AlCo (Pm-3m, cubic) / RPBE on rescaled PBEsol geometries (remark: not checked against measurements) / bulk ballistic G/A along [110] (T = 300 K): 0.419 ×10¹⁵ S/m²